crystal & case & functional & remark & result \\
\hline
amorphous In-Ga-Zn-O (In:Ga:Zn = 3:1:2) & O atom (neighbours Ga at 1.86 Å (which has 4 O), Zn at 1.86 Å (4 O), In at 2.18 Å (6 O)), defect-free, quenched sample 6 & r2SCAN ΔSCF & not checked against measurements; a learned potential made the glass & O 1s core-level shift (CLS) from the mean O binding energy in the pristine film 0.04 eV \\
monoclinic HfO2 & interstitial Rh atom (Rh_{i}), charge -1, atom: O with 1 Rh at 2.02 Å and 3 Hf at 2.10 to 2.19 Å, 2.0 Å from the defect & r2SCAN ΔSCF & such values missed their lab check & O 1s binding energy shift with respect to the corresponding site in the pristine bulk 0.23 eV; O 1s core-level binding energy shift relative to the average over O sites in the perfect crystal -0.01 eV; O 1s BE shift due to initial-state effects, relative to the same lattice site in the pristine bulk 0.50 eV; ΔEB(O 1s) due to final-state effects (vs. the same site in the pristine host) -0.27 eV \\
amorphous In-Ga-Zn-O (In:Ga:Zn = 2:1:1) & O atom (neighbours Zn at 2.03 Å (which has 3 O), Zn at 2.04 Å (4 O), In at 2.19 Å (5 O), In at 2.23 Å (6 O); 2.52 Å from the defect) at interstitial H (charge -1; as H on metal; nearest metals Zn at 1.7 Å, In at 2.0 Å, Ga at 2.7 Å, In at 3.2 Å and In at 3.3 Å) & r2SCAN ΔSCF & not checked against measurements; a learned potential made the glass; usually not the lowest form at this charge; without the cell's charged background, about 0.2 eV higher per unit of positive charge & O 1s core-level shift (CLS) from the mean O binding energy in the pristine film -0.84 eV \\
α-cristobalite SiO2(101) surface with 4.9 single silanol groups per nm² & O atom (in Cl3H2HfO3Zr; bonded to H and Zr; accepting an H bond from O) of the adsorbed product of the step Zr-O-H* + HfCl4 → Zr-O-HfCl3* + HCl (earlier: ZrCl4 binds at O-H and loses Cl as HCl, then H2O replaces the grafted group's Cl with OH, releasing HCl (three times)), coverage 0.61 per nm² & HSE06 ΔSCF on r2SCAN+rVV10 geometries & not checked against measurements; the product may have lower forms & O 1s chemical shift referenced to the oxygen atom bonded to 2 H in the free H2O molecule -1.81 eV \\
Ga2O3 (amorphous) & O atom (neighbours Ga at 1.80 Å (which has 4 O), Ga at 1.82 Å (4 O), Ga at 2.34 Å (4 O); 3.01 Å from the defect) at an O vacancy (charge 0; the missing O was bonded to 3 Ga; nearest metals Ga at 1.1 Å, Ga at 1.7 Å, Ga at 2.6 Å, Ga at 3.1 Å and Ga at 3.5 Å) & r2SCAN ΔSCF & not checked against measurements; a learned potential made the glass & O 1s core-level shift (CLS) from the mean O binding energy in the pristine film -0.66 eV \\
amorphous In-Ga-Zn oxide (In:Ga:Zn = 4:1:1) & O atom (neighbours Zn at 2.01 Å (which has 4 O), In at 2.16 Å (6 O), In at 2.17 Å (7 O), In at 2.44 Å (6 O)), defect-free, quenched sample 4 & HSE06 ΔSCF on r2SCAN geometries & not checked against measurements; a learned potential made the glass & O 1s core-level shift (CLS) from the mean O binding energy in the pristine film -0.44 eV \\
amorphous InGaZnO4 of low density (5.53 g/cm³) & O atom (neighbours Ga at 1.85 Å (which has 4 O), Zn at 2.00 Å (4 O), In at 2.06 Å (4 O); 2.88 Å from the defect) at interstitial H (charge -1; as H on metal; nearest metals Zn at 1.7 Å, In at 1.9 Å, Ga at 3.1 Å, Ga at 3.4 Å and Zn at 3.4 Å) & HSE06 ΔSCF on r2SCAN geometries & not checked against measurements; a learned potential made the glass; usually not the lowest form at this charge; without the cell's charged background, about 0.2 eV higher per unit of positive charge & O 1s core-level shift (CLS) from the mean O binding energy in the pristine film -0.53 eV \\
Al2O3/Al0.25Ga0.75N(0001) stack & O atom (bonded to 3 Al at 1.79 to 2.02 Å; 2.0 Å from the defect's centre; 4.1 Å into the amorphous Al2O3 from the interface at the Ga face (0001) of Al0.25Ga0.75N) at an O vacancy (charge 0; 4.8 Å into the amorphous Al2O3 from the interface at the Ga face (0001) of Al0.25Ga0.75N) in a stack & HSE06 ΔSCF & atoms' shifts narrowly missed their lab check; one small model of the interface; the glass has partly ordered; atoms move off their sites & core-level shift (CLS) of O 1s from its mean binding energy inside the pristine (defect-free) amorphous Al2O3 -0.68 eV \\